Calculated properties

With LDA, we obtain for the (110) surface of CrMn2Si (Fm-3m) (3.9 Å film) (remark: doubtful: it includes the strain energy of another functional's geometry) a surface energy of 3.11 J/m².
Calculations on a neutral Zn-on-Ti antisite (ZnTi) (site 2 of 5) in Ti₁₂ZnGa₃ (#123) (cell size N_atoms = 32) with vdW-DF-cx yield a density of states within about 0.4 eV of the Fermi level of 1.096 states/eV per atom.
Calculations on a neutral Zr-on-Zn antisite in Zr2AgZn6 (P6/mmm) (27-atom cell, from the pure elements) with SevenNet-l3i5 (machine-learned potential) yield a defect formation energy of 1.10 eV.
With PBEsol, we obtain for O-site S (SO) (next to 3 Cd and 1 Zn) in Cd₂ZnO₃ (#44) (x_S = 16.7%) a computed gap between filled and empty levels of 0.018 eV.
With SCAN+rVV10, we obtain for Sc₂MoO₆ (#136) a computed band gap of 2.18 eV.
Calculations on Au9Sn (C2/m) with PBEsol yield an energy of formation of -0.02 eV per atom.
With LDA, we obtain for V₂GaC MAX phase a density of states within about 0.4 eV of the Fermi level of 0.575 states/eV per atom.
Calculations on MgZn2SSe2 (Cm) with PBEsol yield a bulk modulus of 62 GPa.